DFT results

r²SCAN gives Co3Ru (P6_3/mmc) a nearest neighbours (Co–Co) of 2.49 Å and a nearest neighbours (Co–Ru) of 2.54 Å.